At the OFR2 level, CrMgPb2O6 (space group I4/m, #87) shows a density of states within about 0.2 eV of the Fermi level of 0.138 states/eV per atom.
At the r²SCAN level, CoCd4 (space group I4/m, #87) (biaxial ε∥ = +2.25%, (001) plane) (remark: doubtful) shows a density of states within about 0.2 eV of the Fermi level of 0.381 states/eV per atom, an energy relative to the unstrained cell of -4.183 meV/atom and a mean in-plane stress, positive in tension of -1.383 GPa.
At the HSE level, ZnIn (space group C2/m, #12) shows a density of states within about 0.2 eV of the Fermi level of 0.313 states/eV per atom and a mean Fermi velocity of 14.56 10⁵ m/s.
According to GGA-PBEsol, ZnAgYLa (space group F-43m, #216) has a density of states within about 0.2 eV of the Fermi level of 1.071 states/eV per atom and a mean Fermi velocity of 3.002 10⁵ m/s.
According to SCAN+rVV10, TaReS3Te (space group P3m1) has a density of states within about 0.2 eV of the Fermi level of 0.657 states/eV per atom.
According to GGA-PBEsol, Ga2PN (space group P4/mmm, #123) ((001)-plane biaxial strain: +2.4%, cell clamped out of plane) has a density of states within about 0.2 eV of the Fermi level of 0.479 states/eV per atom, a mean Fermi velocity of 5.116 10⁵ m/s, an energy relative to the unstrained cell of 14.26 meV/atom and a mean in-plane stress, positive in tension of 6.487 GPa.
According to GGA-PBEsol, Pd2CoFe3 (space group P4/mmm, #123) (constrained to the Fe3CoNi2 lattice) has a density of states within about 0.2 eV of the Fermi level of 1.144 states/eV per atom, a spin polarisation near the Fermi level of 25.81 % and a largest spin moment on one atom of 2.601 μB.
According to HSE, AlLaGe (space group P-6m2, #187) has a density of states within about 0.2 eV of the Fermi level of 0.158 states/eV per atom.
According to HSE, La4SiGeS2 (space group I-4m2, #119) (remark: doubtful: the average over energy may be far from the value at the Fermi level itself, and can even change the other way) has a density of states within about 0.2 eV of the Fermi level of 0.171 states/eV per atom.
According to r²SCAN, LaTi2CoPd (space group I4mm) has a density of states within about 0.2 eV of the Fermi level of 0.738 states/eV per atom.
At the GGA-PBEsol level, Pd2Pt (space group P-3m1, #164) (biaxial ε∥ = +2%, (0001) plane) shows a density of states within about 0.2 eV of the Fermi level of 1.919 states/eV per atom, a mean Fermi velocity of 3.076 10⁵ m/s, an energy relative to the unstrained cell of 11.92 meV/atom and a mean in-plane stress, positive in tension of 6.371 GPa.
According to GGA-PBEsol, Sn2AgZnSr (space group I-4m2, #119) (constrained to the SrMgAgSn2 lattice) has a density of states within about 0.2 eV of the Fermi level of 0.232 states/eV per atom, a Drude plasma energy (mean over directions) of 4.306 eV, a Drude plasma energy (in the basal plane) of 4.540 eV, a Drude plasma energy (along c) of 3.795 eV, a resistivity times mean free path, ρλ (mean over directions) of 24.29 10⁻¹⁶ Ω m² and a resistivity times mean free path, ρλ (in the basal plane) of 22.07 10⁻¹⁶ Ω m².
According to vdW-DF3-opt1, Pd2LaBaSb2 (space group P-3m1, #164) has a density of states within about 0.2 eV of the Fermi level of 0.442 states/eV per atom.
According to MS0, AlPtZr (space group P63/mmc, #194) has a density of states within about 0.2 eV of the Fermi level of 0.574 states/eV per atom.
According to MS2, Ta3V (space group P4/mmm, #123) has a density of states within about 0.2 eV of the Fermi level of 1.544 states/eV per atom and a mean Fermi velocity of 4.378 10⁵ m/s.
At the r²SCAN level, AlCuIr2 (space group P4/mmm, #123) shows a density of states within about 0.2 eV of the Fermi level of 0.909 states/eV per atom, a mean Fermi velocity of 3.183 10⁵ m/s, a Drude plasma energy (mean over directions) of 5.107 eV, a Drude plasma energy (in the basal plane) of 5.090 eV, a Drude plasma energy (along c) of 5.141 eV and a resistivity times mean free path, ρλ (mean over directions) of 8.122 10⁻¹⁶ Ω m².